Computed values

| Compound | Symmetry | System | Theory | Remark | Result | lab value |
|---|---|---|---|---|---|---|
| InS | C2/m, no. 12 | - | PBE+D3(BJ) | - | lattice constant a 11.65 Å; lattice constant b 3.962 Å; lattice constant c 4.245 Å; density 5.332 g/cm³; mean distance to the nearest neighbour 2.549 Å; β of the conventional cell 111.0 ° | InS (orthorhombic, Pnnm): density = 5.2 g/cm³ (298 K) |
| MnFe | P4/mmm | (110) surface, 3.4 Å film | DFT-PBEsol | doubtful | theoretical band gap 0.0 eV | - |